r²SCAN+rVV10 predicts that an unsupported (112) nanosheet comprising 16 cationic layers of t-ZrO2 (P42/nmc) (indices defined for lattice constants 3.6, 3.6, 5.2 Å, nothing adsorbed) (remark: not checked against measurements) has an E_surf (mean of both faces) of 1.91 J m-2, a relative energy ΔE referenced to monoclinic P21/c bulk of 336.0 meV per cation, an E(parent bulk) − E(monoclinic P21/c bulk) of 60.9 meV per cation and a size of the vacuum-level shift from one face to the other of 0.01 eV.
one-shot HSE06 on r²SCAN+rVV10 orbitals and geometries gives a free-standing (010) film of 6 cation layers cut from polar orthorhombic (Pca21) Hf0.5Zr0.5O2 (polar axis c, Hf and Zr in alternate planes, in-plane lattice relaxed, with areas as cut, bare) (remark: not checked against measurements) an E_surf (mean of both faces) of 1.81 J m-2, a relative energy ΔE referenced to monoclinic P21/c bulk of 566.9 meV per cation and an E(parent bulk) − E(monoclinic P21/c bulk) of 66.1 meV per cation.
r²SCAN on r²SCAN+rVV10 geometries predicts that a Pca2_1 HfO2 (100) slab in vacuum (6 cation layers) (polar c axis, 1 NH substituting for O per face in a 25 Å² surface cell) (remark: not checked against measurements) has an E_surf (mean of both faces, relative to the crystal and free NH3 and H2O at 0 K) of 2.37 J m-2, a total energy referenced to the monoclinic (P21/c) bulk crystal and isolated NH3 and H2O at T = 0 K of 684.9 meV per cation, an E(parent bulk) − E(monoclinic P21/c bulk) of 61.7 meV per cation and a ΔE per O → NH substitution vs. the bare slab (NH3 in, H2O out, negative if favorable) of 1.056 eV.
LDA on r²SCAN+rVV10 geometries gives a free-standing SnO2(101) thin film (rutile, P42/mnm, 10 cation layers) (no adsorbates) (remark: not checked against measurements) an E_surf (mean of both faces) of 1.80 J m-2, an energy relative to bulk rutile (P42/mnm) of 305.4 meV per cation and a size of the vacuum-level shift from one face to the other of 0.00 eV.
one-shot HSE06 on r²SCAN+rVV10 orbitals and geometries predicts that the 4-cation-layer free-standing (001) slab of C2/m θ-Al2O3 (indices defined for lattice constants 11.8, 2.9, 5.6 Å, nothing adsorbed) (remark: not checked against measurements; it may have no barrier to the lower form; only metastable) has an E_surf (mean of both faces) of 2.38 J m-2 and an energy relative to the bulk α (corundum, R-3c) phase of 680.0 meV per cation.
As measured, Cu (Fm-3m) has a mean surface energy of 1.65 J/m². LDA on rescaled PBEsol geometries gives the (354) facet of Cu (Fm-3m) (miscut from (111), without reconstruction) (remark: not checked against measurements) an E_surf of 1.98 J m-2.
r²SCAN+rVV10 on rescaled PBEsol geometries predicts that the (465) surface of Ir (Fm-3m) (unreconstructed, vicinal to (111)) (remark: not checked against measurements) has an E_surf of 3.19 J m-2.